DFT results

According to GGA-PBEsol, monoclinic AgPd (C2/m) has a lowest optical-branch frequency at the BZ center (negative for an imaginary mode) of 88.25 cm^-1.
According to r²SCAN+D3(BJ), N2S3O (Cc) has a lowest optical-branch frequency at the BZ center (negative for an imaginary mode) of 58.58 cm^-1.
According to GGA-PBEsol, orthorhombic SnTaV₂ (Cmcm) (-1.5% equibiaxial strain in (001)) has a lowest optical-branch frequency at the BZ center (negative for an imaginary mode) of 86.95 cm^-1.
According to HSE, tetragonal Cu₂Mg₃Sn (P4/mmm) has a lowest optical-branch frequency at the BZ center (negative for an imaginary mode) of 54.09 cm^-1.